[r²SCAN+rVV10] Si(100)-(2×1), with one Br on each dimer atom, surface Br atom (bonded to Al of the adsorbate; 2.7 Å above the adsorbate-free surface's top heavy atom) beside reacted AlMe3 (split into C2H6AlBr (with Br from the slab, with no bond to the surface) and CH3 (on Si)), coverage 0.85 per nm² (remark: other products may be lower): Br–Al bond length to the adsorbate = 2.28 angstrom